At the PET-OMAD-S (machine-learned potential) level, rhombohedral BeCd2ZnSe4 (space group R3m, no. 160) shows an elastic constant C44 of 18.06 GPa, a Voigt-Reuss-Hill Poisson ratio ν_VRH of 0.339, a vL (polycrystal) of 3.976 km s⁻¹, a S-wave velocity of the polycrystalline material of 1.962 km s⁻¹ and a Debye temperature (elastic) of 228.2 K.

At the GFN1-xTB (tight binding) level, In4GaP5 (space group R3m) shows an elastic constant C44 of 24.82 GPa, a Voigt-Reuss-Hill Poisson ratio ν_VRH of 0.324, a calculated Vickers hardness (empirical relation) of 4.179 GPa, a vL (polycrystal) of 4.888 km s⁻¹, a S-wave velocity of the polycrystalline material of 2.497 km s⁻¹ and a Debye temperature (elastic) of 282.6 K.

According to PET-OMat-S (machine-learned potential), tetragonal TiRu4Al3 (space group P4/mmm, no. 123) has an elastic constant C44 of 101.5 GPa, a Voigt-Reuss-Hill Poisson ratio ν_VRH of 0.295, a vL (polycrystal) of 6.388 km s⁻¹, a S-wave velocity of the polycrystalline material of 3.445 km s⁻¹ and a Debye temperature (elastic) of 476.7 K.

According to MACE-MPA-0 (machine-learned potential), rhombohedral Hf2V3Cr (space group R-3m, no. 166) (remark: doubtful: it relaxed to a cell whose proportions differ from the given one's by over 8%) has an elastic constant C44 of 50.30 GPa, a Voigt-Reuss-Hill Poisson ratio ν_VRH of 0.365, a vL (polycrystal) of 4.750 km s⁻¹, a S-wave velocity of the polycrystalline material of 2.188 km s⁻¹ and a Debye temperature (elastic) of 291.7 K.

According to PET-OMat-S (machine-learned potential), tetragonal CaRuSn (space group P4/nmm, no. 129) has an elastic constant C44 of 11.72 GPa, a Voigt-Reuss-Hill Poisson ratio ν_VRH of 0.297, a vL (polycrystal) of 3.906 km s⁻¹, a S-wave velocity of the polycrystalline material of 2.100 km s⁻¹ and a Debye temperature (elastic) of 241.2 K.

According to MACE-MPA-0 (machine-learned potential), tetragonal TiMoSb (space group I4mm, no. 107) has an elastic constant C44 of 57.57 GPa, a Voigt-Reuss-Hill Poisson ratio ν_VRH of 0.304, a vL (polycrystal) of 5.282 km s⁻¹, a S-wave velocity of the polycrystalline material of 2.802 km s⁻¹ and a Debye temperature (elastic) of 359.4 K.

At the SevenNet-0 (machine-learned potential) level, hexagonal Hf2GaC (space group P6_3/mmc, no. 194) shows an elastic constant C44 of 48.35 GPa, a Voigt-Reuss-Hill Poisson ratio ν_VRH of 0.320, a vL (polycrystal) of 4.177 km s⁻¹, a S-wave velocity of the polycrystalline material of 2.150 km s⁻¹ and a Debye temperature (elastic) of 280.5 K.

At the PET-MAD-S 1.6+D3(BJ) (machine-learned potential) level, CsNaMg2P2 (space group P4mm) shows an elastic constant C44 of 8.88 GPa, a Voigt-Reuss-Hill Poisson ratio ν_VRH of 0.242, a vL (polycrystal) of 4.146 km s⁻¹, a S-wave velocity of the polycrystalline material of 2.420 km s⁻¹ and a Debye temperature (elastic) of 269.0 K.